1. gas-phase dissociation AlMe2F⁺ → AlMe2 + F⁺: ωB97M-V//ωB97X-D3(BJ) (remark: not checked against measurements) D(0 K) 14.78 eV
2. gas-phase dissociation Nb(NtBu)(NEt2)3⁻ → Nb(NtBu)(NEt2)2 + NEt2⁻: ωB97M-V//ωB97X-D3(BJ) (remark: not checked against measurements) D(0 K) 2.97 eV
3. the gas-phase dissociation MoCl(CO)4⁻ → MoCl(CO)3⁻ + CO: ωB97M-V//ωB97X-D3(BJ) (remark: not checked against measurements) D(0 K) 0.97 eV
4. gas-phase dissociation NEtMe⁺ (rearranged) → C2H5⁺ + NMe, parent molecule: ethylmethylaminyl radical: ωB97M-V//ωB97X-D3(BJ) (remark: not checked against measurements) D(0 K) 5.90 eV
5. gas-phase dissociation Si(tBu)F2⁺ → SiF2⁺ + tBu: ωB97M-V//ωB97X-D3(BJ) (remark: not checked against measurements) D(0 K) 4.85 eV
6. the gas-phase dissociation Fe(CO)2⁺ → Fe(CO) + CO⁺: ωB97M-V//ωB97X-D3(BJ) (remark: not checked against measurements; unsure, as CCSD(T) disagrees; a ground state's spin is unsure) D(0 K) 9.39 eV
7. the gas-phase dissociation InH2(NMe3)⁺ → InH2 + NMe3⁺: ωB97M-V//ωB97X-D3(BJ) (remark: not checked against measurements) D(0 K) 3.09 eV
8. SH⁺ formation by elimination of neutral Hf(SH)3 from gas-phase Hf(SH)4⁺: ωB97M-V//ωB97X-D3(BJ) (remark: not checked against measurements) D(0 K) 5.29 eV